DFT results

With HSE06 at r2SCAN's lattice, we obtain for a substitutional B impurity in silicon-I (charge -1, Td symmetry) a ⟨d(B–Si)⟩ (defect B, 4 neighbors, 64-site cell, 1 k-point) of 2.093 Å.